First-principles data

GaLaBaO<sub>4</sub> (P2<sub>1</sub>2<sub>1</sub>2<sub>1</sub>, orthorhombic) (at a temperature of 300 K) was studied in r²SCAN, where its 3rd-order/2nd-order force ratio in percent for thermal displacements with classical statistics equals 17, its percentage contribution of four-phonon processes to the scattering of heat-carrying phonons equals 8 and its wave-like tunneling share of κ<sub>L</sub> in percent equals 21. FeP2TeO8 (P-1) was studied in r²SCAN+U and HSE06, where its maximum polar-mode LO frequency ω<sub>LO</sub> equals 1275 cm-1.